[GGA-PBEsol] F-for-O substitution in a monoclinic HfO2(001) stack with Ti3AlC(001) electrodes on both sides, 2.7 angstrom from the electrode's outer atomic plane at interface no. 1, bonding partners 2 Hf and 1 Ti, 7.5×10¹³ per square centimetre (remark: one site in one model; the defect moves or rebonds away from this site; not checked against measurements): ΔEf at the gate-electrode Fermi level, F2 and O2 molecules as references = 0.76 eV
[LAK] O interstitial in a TaN(001)/amorphous Al2O3/TaN(001) stack, within the electrode, d = 2.9 Å from interface 1, 8.0×10¹³ cm^-2 (remark: one site in one model; the defect moves or rebonds away from this site; includes a wider rearrangement of the stack; not checked against measurements): defect formation energy for electrons exchanged with the electrode Fermi level, with respect to O2 molecules = -2.75 eV
[LAK] substitutional La on the Zr site in the TiN(001)/m-ZrO2(010)/TiN(001) MIM stack, O-rich by 5.5 per nm², in monoclinic ZrO2, 5.9 Å from the outermost electrode layer at interface 1, site with 7 O nearest neighbours, areal density 9.2×10¹³ cm⁻² (remark: one site in one model; not checked against measurements): ΔEf at the electrode Fermi energy (reference states: dhcp-La, hcp-Zr) = 1.51 eV
[HSE] an O vacancy in a stack of amorphous HfO2 between Ru(0001) electrodes, 7.5 Å from the electrode's outer plane at interface 1, in the amorphous HfO2, at a site bonded to 3 Hf, 10.5×10¹³ per cm² (remark: one site in one model; the defect moves or rebonds away from this site; includes a wider rearrangement of the stack; a lone defect's would differ; run without spin; not checked against measurements): defect formation energy for electrons exchanged with the electrode Fermi level, with respect to O2 molecules = 2.74 eV, energy cost of moving oxygen from this site to an interstitial site deep in the electrode (negative when favourable) = 3.81 eV, energy change on moving this site's O atom to the closer interface (negative if energetically favorable) = -0.75 eV
[r²SCAN] O_i in an amorphous-Al2O3 stack bounded by Mo(110) electrodes, with 6.2 more O atoms per nm², within the electrode, d = 3.3 Å from interface 1, 8.9×10¹³ cm^-2 (remark: one site in one model; not checked against measurements): defect formation energy for electrons exchanged with the electrode Fermi level, with respect to O2 molecules = -1.13 eV
[r²SCAN] Ti on Hf's site in a stack of monoclinic HfO2(010) between TiN(001) electrodes, 10.6 Å from the electrode's outer plane at interface 1, in the monoclinic HfO2, at a site bonded to 7 O, 9.4×10¹³ per cm² (remark: one site in one model; not checked against measurements): formation energy at the electrode's Fermi level (against hcp Ti and hcp Hf) = 1.32 eV
[LAK] substitutional F at the O site in amorphous Al2O3 between two W(110) electrodes, 1.9 angstrom from the electrode's outer atomic plane at interface no. 1, bonding partners 1 Al and 3 W, 8.8×10¹³ per square centimetre (remark: one site in one model; not checked against measurements): ΔEf at the gate-electrode Fermi level, F2 and O2 molecules as references = -0.06 eV
[LAK] interstitial H atom in a stack of amorphous SiO2 between two Ru(0001) electrodes, with 1.1 excess O atoms per nm², distance to the outermost electrode plane 1.1 Å, interface 1, sheet density 10.5×10¹³ cm⁻² (remark: one site in one model; only one void was searched; not checked against measurements): defect formation energy for electrons exchanged with the electrode Fermi level, with respect to H2 molecules = -0.70 eV
[HSE] TiN(001)/a-SiO2/TiN(001) stack with 1.7 excess O nm⁻² and an interstitial H, interface 1, 8.0 Å from the electrode's outer plane, in the amorphous SiO2 film, 8.6×10¹³ /cm² (remark: one site in one model; a lone defect's would differ; only one void was searched; not checked against measurements): defect formation energy for electrons exchanged with the electrode Fermi level, with respect to H2 molecules = 1.71 eV
[r²SCAN] F on O's site in a stack of orthorhombic Hf0.5Zr0.5O2 between W(001) electrodes with 6.0 more O per nm², 2.4 Å from the electrode's outer plane at interface 1, at a site bonded to 1 W + 2 Zr, 7.5×10¹³ per cm² (remark: one site in one model; not checked against measurements): ΔEf at the gate-electrode Fermi level, F2 and O2 molecules as references = -0.30 eV
[r²SCAN] O vacancy in a sandwich of monoclinic HfO2(001) between TaC(001) electrodes, in monoclinic HfO2, 4.6 Å from the outermost electrode layer at interface 1, site with 3 Hf nearest neighbours, areal density 7.5×10¹³ cm⁻² (remark: one site in one model; not checked against measurements): defect formation energy for electrons exchanged with the electrode Fermi level, with respect to O2 molecules = 6.67 eV, energy cost of moving oxygen from this site to an interstitial site deep in the electrode (negative when favourable) = 7.88 eV, O scavenging energy, site to pre-existing electrode C vacancy (negative if favorable) = 3.84 eV, energy change on moving this site's O atom to the closer interface (negative if energetically favorable) = 2.67 eV
[HSE] O interstitial in an O-enriched TiN(001)/a-Al2O3/TiN(001) stack (+5.2 O/nm²), distance to the outermost electrode plane 2.1 Å, interface 2, sheet density 8.6×10¹³ cm⁻² (remark: one site in one model; the defect moves or rebonds away from this site; includes another atom's leaving its site; includes a wider rearrangement of the stack; not checked against measurements): defect formation energy for electrons exchanged with the electrode Fermi level, with respect to O2 molecules = -1.72 eV
[r²SCAN] V_O defect in the W(110)–m-HfO2(010)–W(110) sandwich, 1.3 angstrom from the electrode's outer atomic plane at interface no. 2, bonding partners 1 Hf and 3 W, 9.4×10¹³ per square centimetre (remark: one site in one model; includes a wider rearrangement of the stack; not checked against measurements): defect formation energy for electrons exchanged with the electrode Fermi level, with respect to O2 molecules = 4.60 eV, energy cost of moving oxygen from this site to an interstitial site deep in the electrode (negative when favourable) = 4.89 eV, energy change on moving this site's O atom to the closer interface (negative if energetically favorable) = 0.18 eV
[GGA-PBEsol] substitutional H at the O site in orthorhombic Hf0.5Zr0.5O2 between TiN(111) electrodes with an excess of 5.6 O per nm², 1.9 angstrom from the electrode's outer atomic plane at interface no. 1, bonding partners 2 Hf and 3 Ti, 6.3×10¹³ per square centimetre (remark: one site in one model; not checked against measurements): ΔEf at the gate-electrode Fermi level, H2 and O2 molecules as references = 5.03 eV
[LAK] Cl_O in the Pt(111)/m-HfO2(010)/Pt(111) stack, 2.1 angstrom from the electrode's outer atomic plane at interface no. 1, bonding partners 2 Hf and 1 Pt, 9.4×10¹³ per square centimetre (remark: one site in one model; run without spin; not checked against measurements): ΔEf at the gate-electrode Fermi level, Cl2 and O2 molecules as references = 1.81 eV
[LAK] interstitial F in a stack of amorphous Al2O3 between Ru(0001) electrodes, 2.2 Å from the electrode's outer plane at interface 1, 10.5×10¹³ per cm² (remark: one site in one model; not checked against measurements): defect formation energy for electrons exchanged with the electrode Fermi level, with respect to F2 molecules = -3.86 eV
[LAK] oxygen vacancy in TaN(001)/a-HfO2/TaN(001) stack with 4.8 extra O atoms per nm², interface #2, 9.6 Å from the electrode's outermost atomic layer, in amorphous HfO2, CN = 4 (Hf), 8.0×10¹³/cm² (remark: one site in one model; not checked against measurements): defect formation energy for electrons exchanged with the electrode Fermi level, with respect to O2 molecules = 5.91 eV, O scavenging energy, site to pre-existing electrode N vacancy (negative if favorable) = 4.28 eV, energy change on moving this site's O atom to the closer interface (negative if energetically favorable) = 3.02 eV
[HSE] O on N's site in a stack of amorphous SiO2 between TaN(001) electrodes with 4.0 more O per nm², interface 1, electrode-side interfacial plane, coordination 5 Ta, 8.0×10^13 cm^-2 (remark: one site in one model; not checked against measurements): ΔEf at the gate-electrode Fermi level, O2 and N2 molecules as references = -1.81 eV
[HSE] N on O's site in a stack of amorphous SiO2 between Pt(111) electrodes, 1.3 Å from the electrode's outer plane at interface 1, at a site bonded to 2 Pt + 1 Si, 9.9×10¹³ per cm² (remark: one site in one model; its own relaxation would lower it; run without spin; not checked against measurements): ΔEf at the gate-electrode Fermi level, N2 and O2 molecules as references = 1.81 eV
[GGA-PBEsol] interstitial hydrogen in a monoclinic HfO2(010) stack between Mo(110) electrodes, within the electrode, d = 3.2 Å from interface 1, 9.4×10¹³ cm^-2 (remark: one site in one model; not checked against measurements): defect formation energy for electrons exchanged with the electrode Fermi level, with respect to H2 molecules = 0.22 eV
[r²SCAN] oxygen vacancy in TiN(001)/a-Ta2O5/TiN(001) stack with 5.2 extra O atoms per nm², interface #1, 6.2 Å from the electrode's outermost atomic layer, in amorphous Ta2O5, CN = 3 (Ta), 8.6×10¹³/cm² (remark: one site in one model; includes a wider rearrangement of the stack; a lone defect's would differ; not checked against measurements): defect formation energy for electrons exchanged with the electrode Fermi level, with respect to O2 molecules = 3.09 eV, ΔE_scav for this O taking an inner N site of the electrode, with the N displaced towards or into the interface, negative if favorable = 3.26 eV, O scavenging energy, site to pre-existing electrode N vacancy (negative if favorable) = -1.63 eV, energy change on moving this site's O atom to the closer interface (negative if energetically favorable) = 1.60 eV
[LAK] O vacancy in a stack of amorphous HfO2 and amorphous SiO2 between TiN(001) electrodes with 1.7 more O per nm², 11.4 Å from the electrode's outer plane at interface 1 (with the amorphous HfO2) and 0.8 Å from the boundary between the oxides, in the amorphous HfO2, at a site bonded to 2 Hf + 1 Si, 8.6×10¹³ per cm² (remark: one site in one model; not checked against measurements): defect formation energy for electrons exchanged with the electrode Fermi level, with respect to O2 molecules = 6.03 eV, energy cost of moving oxygen from this site to an interstitial site deep in the electrode (negative when favourable) = 7.76 eV, O scavenging energy, site to pre-existing electrode N vacancy (negative if favorable) = 1.55 eV, energy change on moving this site's O atom to the closer interface (negative if energetically favorable) = 1.02 eV